Computed values

formula  case  method  remark  ¹¹⁵In isotropic hyperfine coupling constant [MHz]  smallest-magnitude eigenvalue of the In-115 hyperfine matrix [MHz]  intermediate-magnitude principal value of the ¹¹⁵In hyperfine tensor [MHz]  principal ¹¹⁵In hyperfine coupling constant of greatest magnitude [MHz]
InGaZnO$_{4}$ (amorphous, quench rate = 270 K/ps)  In atom (neighbours O at 2.12, 2.17, 2.38, 2.42 and 2.47 Å; nearest metal Ga at 3.01 Å; 2.26 Å from the defect) with the most spin in its sphere at an O vacancy holding one H (charge 0; as H on metal; the missing O was bonded to 2 In, 1 Ga and 1 Zn; nearest metals In at 2.1 Å, Zn at 2.2 Å, In at 2.3 Å, Ga at 3.2 Å and Ga at 3.4 Å)  DFT (r2SCAN)  not checked against measurements; a learned potential made the glass; it may ionize in a larger cell; this method's Ga and In couplings were 30 to 70% too small in two measured radicals; the isotropic part lacks core polarization; this form is never the stable one in HSE06  6828  6763  6766  6955
non-crystalline In–Ga–Zn oxide with [In]:[Ga]:[Zn] = 5:1:6  In atom (neighbours O at 2.06, 2.10, 2.16, 2.23 and 2.37 Å; nearest metal Zn at 3.14 Å; 4.61 Å from the defect) at an O vacancy (charge +1; the missing O was bonded to 2 In and 2 Zn; nearest metals Zn at 2.1 Å, In at 2.1 Å, Zn at 2.2 Å, In at 2.3 Å and Ga at 3.7 Å)  HSE06 on r2SCAN geometries  not checked against measurements; a learned potential made the glass; the structure isn't a minimum in HSE06; it may ionize in a larger cell; this method's Ga and In couplings were 30 to 70% too small in two measured radicals; the isotropic part lacks core polarization; this form is never the stable one in HSE06  137  135  135  140